Simulation summary

According to TASK, near-interfacial V_O defect with one S atom added, a-Al2O3 on a-In3GaZn2O8 (0.4 Å into the amorphous In3GaZn2O8 from interface 1) (remark: one site in one model; shallow levels aren't counted; the passivant doesn't stay bonded at the defect; includes a wider rearrangement of the stack; a more oxidized form may be more stable; its depth differs with its charge) has a most stable defect charge state with the Fermi energy at the amorphous In3GaZn2O8 valence-band edge of 6 e.